DFT results

CaYS2, (110) film, about 11 Å thick ({100} on the underlying cubic axes), with Cd for the outermost Ca; SOGGA; density of states within about 0.2 eV of the Fermi energy: 0.319 states/eV per atom
orthorhombic Cr4Ni [Fmmm]; N12; density of states within about 0.2 eV of the Fermi energy: 0.965 states/eV per atom
rhombohedral BaCa2In2Mg2(11-20) surface [R-3m], film 7.6 angstroms in thickness; DFT-PBEsol; density of states within about 0.2 eV of the Fermi energy: 1.011 states/eV per atom
CaPtAl4 [Cmcm], (110) surface, 4.0 Å film; vdW-DF-cx (remark: doubtful); density of states within about 0.2 eV of the Fermi energy: 0.563 states/eV per atom
Hf5C4N [C2/m], (100) surface, 14.1 Å film; WC; density of states within about 0.2 eV of the Fermi energy: 0.325 states/eV per atom
monoclinic AgGa2La8(100) surface [C2/m], film 18.1 angstroms in thickness; DFT (r2SCAN); density of states within about 0.2 eV of the Fermi energy: 1.130 states/eV per atom
tetragonal Ag5Zr(110) surface [P4/mmm], film 8.3 angstroms in thickness; HISS; density of states within about 0.2 eV of the Fermi energy: 0.481 states/eV per atom
tetragonal Ba2S2Se2Ta(100) surface [I4/mmm], film 9.5 angstroms in thickness; rev-vdW-DF2; density of states within about 0.2 eV of the Fermi energy: 0.342 states/eV per atom
hexagonal Ga4MgSr(11-20) surface [P-6m2], film 4.4 angstroms in thickness; hybrid DFT (HSE06) (remark: doubtful); density of states within about 0.2 eV of the Fermi energy: 0.470 states/eV per atom
tetragonal Ag8Sb [I4/mmm]; WC; density of states within about 0.2 eV of the Fermi energy: 0.271 states/eV per atom
monoclinic PdPtZn4(100) surface [C2/m], film 16.2 angstroms in thickness; HISS; density of states within about 0.2 eV of the Fermi energy: 0.231 states/eV per atom
orthorhombic NbNiTi(010) surface [Ima2], film 12.1 angstroms in thickness; HLE17; density of states within about 0.2 eV of the Fermi energy: 1.308 states/eV per atom
VCo3Ga2 [P4/mmm]; DFT (r2SCAN); density of states within about 0.2 eV of the Fermi energy: 0.643 states/eV per atom
V4NiGa [Cmmm], (100) surface, 3.9 Å film; DFT (r2SCAN); density of states within about 0.2 eV of the Fermi energy: 1.242 states/eV per atom
MgLa2Y [C2/m], (100) surface, 10.5 Å film; HISS (remark: doubtful); density of states within about 0.2 eV of the Fermi energy: 1.000 states/eV per atom
rhombohedral Cr3Ge2V3 [R32]; DFT (r2SCAN); density of states within about 0.2 eV of the Fermi energy: 0.467 states/eV per atom; G_Hill: 131.4 GPa; Young's modulus (Voigt–Reuss–Hill average): 330.2 GPa; elastic constant C11: 396.5 GPa; elastic constant C12: 136.3 GPa; elastic constant C13: 146.5 GPa